First-principles data

hydrogen-terminated silicon (110) with one hydrogen atom on each outermost silicon atom, surface Si atom (bonded to 3 Si, and to O of the adsorbate; level with the adsorbate-free surface's top heavy atom) beside reacted MoO2Cl2 (turned into Cl2HMoO2 (with H from the slab, on Si)), adsorption density 0.80 nm⁻²
functional: PBEsol ΔSCF on r2SCAN+rVV10 geometries
remark: its lab check passed, but had no case like this; other products may be lower
core-level Si 2p3/2 binding energy (from the vacuum level of the adsorbate-free surface, calibrated to one measured line): 104.87 eV
core-level Si 2p3/2 binding-energy shift (relative to the substrate's own line): 0.84 eV

dried amorphous SiO2, with strained, exposed Si and 1.4 free OH per nm², surface Si atom (bonded to 4 O, and to S of the adsorbate; 1.5 Å below the adsorbate-free surface's top heavy atom) beside intact adsorbed MeSH, coverage 0.69 per nm²
functional: r2SCAN ΔSCF on r2SCAN+rVV10 geometries
remark: its lab check passed, but had no case like this; one small patch, and a learned potential made the glass; the surface is metastable, as it has a lower form
core-level Si 2p3/2 binding energy (from the vacuum level of the adsorbate-free surface, calibrated to one measured line): 109.30 eV
core-level Si 2p3/2 binding-energy shift (relative to the substrate's own line): 0.49 eV
initial-state part of the Si 2p3/2 shift (relative to the substrate's own line): 0.90 eV
final-state (screening) part of the Si 2p3/2 shift (relative to the substrate's own line): -0.41 eV